rutile HfO₂ (space group P4₂/mnm) by DFT (LDA) → lowest optical-branch frequency at the BZ center (negative for an imaginary mode) 96.09 cm^-1
anti-NiAs-type NbN, under biaxial strain of +3% in the (0001) plane, other dimensions fixed by PET-OMat-S (machine-learned potential) → lowest optical-branch frequency at the BZ center (negative for an imaginary mode) 150.1 cm^-1
LiPb2O6I (space group Fm-3m) by MACE-MPA-0 (machine-learned potential) → lowest optical-branch frequency at the BZ center (negative for an imaginary mode) -122.5 cm^-1
Pb₂SSe (space group R-3m), at 4.5 GPa by DFT-PBEsol → lowest optical-branch frequency at the BZ center (negative for an imaginary mode) 64.99 cm^-1
PbMgS2 (space group R-3m) by DFT-PBEsol → lowest optical-branch frequency at the BZ center (negative for an imaginary mode) 84.99 cm^-1
InGaAsSb (space group R3m) by DFT-PBE → lowest optical-branch frequency at the BZ center (negative for an imaginary mode) 40.38 cm^-1
SnO₂ (space group P3₂21) by DFT-PBEsol → lowest optical-branch frequency at the BZ center (negative for an imaginary mode) 96.29 cm^-1, relative permittivity ε_r (electronic contribution, averaged over directions) 3.970, directionally averaged long-wavelength refractive index 1.993 [experimental value: SnO2 (rutile, P42/mnm): electronic permittivity = 4; SnO2 (tetragonal, P42/mnm): refractive index = 1.997 (293 K)]
B20 CoSi (space group P213) by MACE-MPA-0 (machine-learned potential) → lowest optical-branch frequency at the BZ center (negative for an imaginary mode) 175.8 cm^-1
ZnO (space group P6₃mc) by PET-OMAD-S (machine-learned potential) → lowest optical-branch frequency at the BZ center (negative for an imaginary mode) 61.96 cm^-1
ZnCdO₂ (space group P3m1), uniaxially strained by -1% along [0001] by SevenNet-l3i5 (machine-learned potential) → lowest optical-branch frequency at the BZ center (negative for an imaginary mode) 37.91 cm^-1
ThTe₂I₂, atomically thin sheet by PET-OMat-S (machine-learned potential) → lowest optical-branch frequency at the BZ center (negative for an imaginary mode) 27.23 cm^-1
L12 InLa₃ (space group Pm-3m), (110)-plane biaxial strain: +1% by MACE-MPA-0 (machine-learned potential) → lowest optical-branch frequency at the BZ center (negative for an imaginary mode) 38.67 cm^-1
zinc-blende FeN (space group F-43m), (001)-plane biaxial strain: +1.2% by DFT-PBEsol → lowest optical-branch frequency at the BZ center (negative for an imaginary mode) 652.1 cm^-1
LiSi2 (space group P-3m1) by MACE-MPA-0 (machine-learned potential) → lowest optical-branch frequency at the BZ center (negative for an imaginary mode) 168.6 cm^-1
AlGa₃As₄ (space group P-4m2), (001)-plane biaxial strain: -1% by GFN1-xTB (tight binding) → lowest optical-branch frequency at the BZ center (negative for an imaginary mode) 52.96 cm^-1
Ge₃Si₃N₈ (space group C2) by MACE-MPA-0 (machine-learned potential) → lowest optical-branch frequency at the BZ center (negative for an imaginary mode) 173.6 cm^-1
Mo₃WS₈ (space group Pmm2) by GFN1-xTB (tight binding) (remark: doubtful: it relaxed to a cell whose proportions differ from the given one's by over 8%) → lowest optical-branch frequency at the BZ center (negative for an imaginary mode) 21.57 cm^-1
NiCoTe₂ (space group P-3m1), uniaxial ε_[0001] = +2%, ε_⊥ = 0 by DFT-PBEsol → lowest optical-branch frequency at the BZ center (negative for an imaginary mode) 119.0 cm^-1
L12 Ir₃Zr by DFT-PBEsol → lowest optical-branch frequency at the BZ center (negative for an imaginary mode) 142.6 cm^-1
SnAl₂PbO₆ (space group I-42m) by MACE-MPA-0 (machine-learned potential) → lowest optical-branch frequency at the BZ center (negative for an imaginary mode) -239.9 cm^-1
AgCuAl2 (space group P2/m) by PET-OMAD-S (machine-learned potential) → lowest optical-branch frequency at the BZ center (negative for an imaginary mode) 71.94 cm^-1
GaS, atomically thin sheet by DFT-r2SCAN → lowest optical-branch frequency at the BZ center (negative for an imaginary mode) 72.67 cm^-1
Nb₅P₆ (space group P6₃/mcm) by PET-OMat-S (machine-learned potential) → lowest optical-branch frequency at the BZ center (negative for an imaginary mode) -55.77 cm^-1
RuZrSr₃O₇ (space group I4mm) by SevenNet-0 (machine-learned potential) → lowest optical-branch frequency at the BZ center (negative for an imaginary mode) 33.03 cm^-1
SnS (space group P4/nmm) by r²SCAN+rVV10 → lowest optical-branch frequency at the BZ center (negative for an imaginary mode) 64.20 cm^-1
Ti₃NbSi₄ (space group Pmmm) by PET-OMat-S (machine-learned potential) → lowest optical-branch frequency at the BZ center (negative for an imaginary mode) -26.69 cm^-1
zinc-blende CdTe (space group F-43m), +3.6% uniaxial strain along [001] by PBE+D3(BJ) → lowest optical-branch frequency at the BZ center (negative for an imaginary mode) 137.9 cm^-1
Bi₂Te₃, atomically thin sheet by PET-OMAD-S (machine-learned potential) → lowest optical-branch frequency at the BZ center (negative for an imaginary mode) 36.65 cm^-1
ZrSc₂CaO₆ (space group R32) by SevenNet-l3i5 (machine-learned potential) → lowest optical-branch frequency at the BZ center (negative for an imaginary mode) -228.8 cm^-1
Ge5Si (space group Imm2), +1% biaxial strain in the (001) plane by GFN1-xTB (tight binding) → lowest optical-branch frequency at the BZ center (negative for an imaginary mode) 66.34 cm^-1
SrNaP (space group P-62m), (0001)-plane biaxial strain: +0.5% by DFT-PBE → lowest optical-branch frequency at the BZ center (negative for an imaginary mode) 85.23 cm^-1
In₃ScN₄ (space group Pm-3m), under biaxial strain of -4.5% in the (001) plane, other dimensions fixed by DFT-PBEsol → lowest optical-branch frequency at the BZ center (negative for an imaginary mode) 109.5 cm^-1